DFT results

Compound	Symmetry	Method	Shear modulus [GPa]	Elastic modulus [GPa]
monoclinic ZnC<sub>4</sub>N<sub>2</sub>H<sub>14</sub>Cl<sub>4</sub>	P2<sub>1</sub>/c	r2SCAN+D4	8	22
cubic RhCuGa<sub>2</sub>	Fm-3m	r²SCAN	26	73
YHf3N4	C2/m	r²SCAN	169	413
orthorhombic TlCuHfSe<sub>3</sub>	Cmcm	r2SCAN+rVV10	27	68
orthorhombic hafnium pentatelluride	Cmcm	r²SCAN	10	25
SmSb₃Se₆	P2₁/m, #11	r2SCAN+rVV10	13	35
hexagonal AlZr<sub>3</sub>N<sub>2</sub>	P6<sub>3</sub>/mmc	r2SCAN+rVV10	113	277
RuGe63	P-43m	r²SCAN	54	130
orthorhombic BaSBr	Immm	r²SCAN	8	22
orthorhombic lutetium chromite	-	r2SCAN+U	108	278
EuGdCuO4	I4mm	r2SCAN+U+rVV10	73	191
cubic SrAuGa	P2<sub>1</sub>3	r2SCAN+rVV10	11	31